First-principles data

At the DFT (r2SCAN) level, MgMoN6W2 [P6_3/mmc, hexagonal] shows an average volume per atom of 9.6 Å^3/atom.
According to DFT (r2SCAN), BaVSe4 [P-1] has an average volume per atom of 26.2 Å^3/atom.